According to r²SCAN on HSE06 geometries, a vacancy–hydrogen defect pair (V_Ga–H_i) in hexagonal gallium(III) nitride (charge 0, spin 1, about Cs symmetry, nucleus: Ga with 4 N at 1.93 to 1.94 Å, 1.94 Å from the atom with the most spin, mean of 2 alike) (remark: the isotropic part lacks core polarization; in a test radical the isotropic part was over 25% off the all-electron value) has an isotropic ⁶⁹Ga hyperfine coupling a of -49.5 MHz and an axial ⁶⁹Ga hyperfine coupling b (A∥ = a + 2b) of 1.72 MHz.